* AlIn2SbAs2 (Cm, monoclinic): DFT (r2SCAN) softest optical mode frequency at q = 0 (negative if unstable) 49.82 1/cm
* InTlLi2I4 (P2/m, monoclinic): GAM (remark: doubtful: it includes the strain energy of another functional's geometry) ΔH_f -0.89 eV per atom
* Pt2WNb (Pmmm, orthorhombic): DFT-PBEsol cell volume per atom 15.4 Å^3/atom
* Ba2Cu3Ga (Pmm2): MACE-MPA-0 (machine-learned potential) softest optical mode frequency at q = 0 (negative if unstable) 54.19 1/cm
* IrCoGe2 (Pmn21, orthorhombic): hybrid DFT (HSE06) (remark: doubtful: it relaxed to a cell whose proportions differ from the given one's by over 8%) softest optical mode frequency at q = 0 (negative if unstable) 85.14 1/cm
* ordered AlP0.25As0.75 (Pmm2, orthorhombic), -1.5% strain applied along the [001] axis: PET-MAD-S 1.6 (machine-learned potential) cell volume per atom 22.2 Å^3/atom
* AlNiPtCo2Si (I212121, orthorhombic), (100) plane strained biaxially by -1.5%: PET-OMAD-S (machine-learned potential) cell volume per atom 13.0 Å^3/atom
* PbAt2 (P63mc, hexagonal), +2.4% strain along the [11-20] axis, no transverse cell relaxation: r2SCAN+rVV10 softest optical mode frequency at q = 0 (negative if unstable) 12.33 1/cm
* NbTaWMo (Pmmm): DFT (r2SCAN) softest optical mode frequency at q = 0 (negative if unstable) 153.0 1/cm, electron-phonon coupling constant λ 0.278, 300 K electron mean free path 15.12 nm
* Cd3Zn2Se4Te (Cm), at 4 GPa: HISS calculated band gap 2.10 eV
* MoCrTa4Ti4 (P-1, triclinic): hybrid DFT (HSE06) cell volume per atom 16.7 Å^3/atom
* Ga2AgLiSe4 (I-4, tetragonal): DFT (r2SCAN) average electron effective mass 0.18 m_0